Calculated properties

Calculations on tungsten substituting for gallium near the interface of amorphous SiO$_2$ on amorphous InGaZnO$_4$ (within non-crystalline InGaZnO$_4$, 0.3 Å from interface no. 1) with HSE06 (remark: one site in one model; the glass itself may hold the carrier) yield a transition level above valence band of amorphous InGaZnO4 (+3/+2) of 2.01 eV and a transition level above valence band of amorphous InGaZnO4 (+2/+1) of 2.52 eV.

Calculations on O-deficient site (V_O) with 2 F added, close to the a-HfO$_2$/a-InGaZnO$_4$ interface (within non-crystalline HfO$_2$, 0.0 Å from interface no. 1) with TASK (remark: one site in one model; a metastable level in HSE06; includes a wider rearrangement of the stack; involves a charge at which the stack's own anions bond to each other; the same calculation in HSE06 missed its lab check) yield a transition level above valence band of amorphous InGaZnO4 (+2/+1) of 1.11 eV.

With HSE06, we obtain for substitutional nitrogen (N_O) with additional fluorine near the a-Al$_2$O$_3$/a-InGaZnO$_4$ heterointerface (within non-crystalline InGaZnO$_4$, 6.5 Å from interface no. 1) (remark: one site in one model; the glass itself may hold the carrier; includes a wider rearrangement of the stack; an unsure charge correction; its depth differs with its charge; this method missed its lab check) a transition level above valence band of amorphous InGaZnO4 (+4/+2) of 2.01 eV.